Calculated properties

[r²SCAN+U+rVV10] (H3O)Fe2O(AsF6)4F (space group Pmn21, orthorhombic): calculated band gap = 3.14 eV
[r²SCAN] Hf2Zr2Mn6InGa (space group R-3m, rhombohedral): calculated band gap = 0.00 eV
[r²SCAN+rVV10] Zn4SnO5 (space group P21): calculated band gap = 1.73 eV
[r²SCAN+rVV10] YC3N5 (space group P2/m, monoclinic): calculated band gap = 0.00 eV
[HSE06] Ag2BiIO6 (space group C2/m, monoclinic): calculated band gap = 2.33 eV
[r²SCAN+rVV10] GaSnTaO6 (space group P312, trigonal): calculated band gap = 3.60 eV
[r²SCAN] La2Rh3C2 (space group P1, triclinic), no spin: calculated band gap = 0.00 eV
[HSE06] corundum-type Rh2O3: calculated band gap = 2.53 eV [experiment: optical gap = 1.22 eV (Rh2O3-I, corundum, indirect, weak transition near 830 nm, reflectance)]
[r²SCAN+U] Ni2InGaO5 (space group C2/m, monoclinic): calculated band gap = 1.44 eV
[r²SCAN] MnCoGe (space group P63mc, hexagonal): calculated band gap = 0.00 eV
[r²SCAN] Ca2Pd2O5 (space group P42/m): calculated band gap = 0.00 eV
[r²SCAN+U] CaFeO2 (space group P21/m, monoclinic): calculated band gap = 2.46 eV
[r²SCAN] RbPO3 (space group P21/c, monoclinic): calculated band gap = 6.06 eV
[HSE06] NaSrOsSiO6 (space group F-43m, cubic): calculated band gap = 2.16 eV
[r²SCAN] Nb3Ru (space group Pm-3n, cubic): calculated band gap = 0.00 eV
[HSE06] Fe2ScIrO6 (space group P-3m1, trigonal): calculated band gap = 1.25 eV